Calculated properties

zinc-blende BP (F-43m)
functional: LDA
Hill-averaged shear modulus GH: 168.8 GPa
VRH Young's modulus: 383.9 GPa
relative energy vs. the P63/mmc polymorph: -475.6 meV per atom
Poisson's ratio νH in the Hill approximation: 0.137
Vickers hardness HV from an empirical formula: 25.49 GPa
lab value: shear modulus = 136 GPa, Young's modulus = 324 GPa, Poisson's ratio = 0.19, Vickers hardness = 33 GPa (indentation)